We ran LAK with a full core hole on r2SCAN geometries on an O atom (of a hydroxyl; neighbours Zn at 1.97 Å (which has 4 O), Zn at 2.07 Å (4 O), In at 2.34 Å (6 O); H at 0.993 Å; 0.99 Å from the defect) at interstitial H (charge +1; as a hydroxyl; nearest metals Zn at 2.3 Å, Zn at 2.4 Å, Zn at 2.5 Å, Zn at 2.6 Å and In at 2.8 Å) in amorphous indium gallium zinc oxide with an atomic ratio of In:Ga:Zn = 1:3:6 (smeared by 1 eV, energy axis anchored to the peak position measured for ZnO) (remark: such values missed their lab check; a learned potential made the glass; includes a lasting rearrangement of the glass) and found that its onset of the O K-edge absorption (where the cross-section reaches 0.25 Mb) is 533.61 eV, its centroid of the O K-edge absorption (over 528 to 548 eV) is 539.49 eV, its peak energy of the O K-edge absorption (1st of 3 peaks) is 538.9 eV, its peak energy of the O K-edge absorption (2nd of 3 peaks) is 544.3 eV and its peak energy of the O K-edge absorption (3rd of 3 peaks) is 546.9 eV. We ran r2SCAN with a full core hole on an O atom (neighbours Ga at 1.84 Å (which has 4 O), Ga at 2.06 Å (5 O), In at 2.08 Å (4 O)) in amorphous indium gallium zinc oxide with an atomic ratio of In:Ga:Zn = 2:3:1 (non-defective cell, melt-quench realization 7, spectrum broadened by 1 eV, photon energies calibrated using the experimental ZnO peak) (remark: such values missed their lab check; a learned potential made the glass) and found that its onset of the O K-edge absorption (where the cross-section reaches 0.25 Mb) is 531.87 eV, its centroid of the O K-edge absorption (over 528 to 548 eV) is 538.72 eV, its peak energy of the O K-edge absorption (1st of 4 peaks) is 533.7 eV, its peak energy of the O K-edge absorption (2nd of 4 peaks) is 537.1 eV, its peak energy of the O K-edge absorption (3rd of 4 peaks) is 544.3 eV and its peak energy of the O K-edge absorption (4th of 4 peaks) is 546.5 eV.